DFT results

Q: What does DFT-HSE06 give for tetragonal Ti4MoCu3 (No. 99)?
A: The density of states N(E) averaged over approximately EF ± 0.2 eV is 0.608 states/eV per atom, the Voigt–Reuss–Hill shear modulus is 51.85 GPa, the Hill Young's modulus EH is 138.9 GPa, the C11 is 225.8 GPa, the C12 is 90.63 GPa and the C13 is 117.9 GPa.

Q: What does HISS give for hexagonal WCu (No. 194) (cell parameters taken from NbCu)?
A: The density of states N(E) averaged over approximately EF ± 0.2 eV is 0.924 states/eV per atom and the average Fermi velocity is 3.352 10⁵ m/s.

Task: estimate the DFT-r2SCAN result for zirconium carbosulfide MAX phase.
Answer: density of states N(E) averaged over approximately EF ± 0.2 eV 0.212 states/eV per atom

Task: estimate the DFT-PBEsol result for Mg2RuGa3 (R-3m).
Answer: density of states N(E) averaged over approximately EF ± 0.2 eV 0.381 states/eV per atom, Voigt–Reuss–Hill shear modulus 61.53 GPa, Hill Young's modulus EH 153.9 GPa, C11 159.6 GPa, C12 57.68 GPa and C13 67.27 GPa

Task: estimate the r2SCAN+rVV10 result for ScGaSb2Te6 (R3m) (remark: doubtful).
Answer: density of states N(E) averaged over approximately EF ± 0.2 eV 0.243 states/eV per atom

Task: estimate the LDA+SOC result for TaNbTi2C2 (P3m1) (on the lattice of TaNbMo2C2).
Answer: density of states N(E) averaged over approximately EF ± 0.2 eV 0.947 states/eV per atom

Q: What does HSE03+SOC give for monoclinic TaB3 (No. 12) (cell parameters taken from VB3)?
A: The density of states N(E) averaged over approximately EF ± 0.2 eV is 0.075 states/eV per atom.

Task: estimate the r2SCAN-L result for tetragonal YAgCuSi2 (No. 119).
Answer: density of states N(E) averaged over approximately EF ± 0.2 eV 0.209 states/eV per atom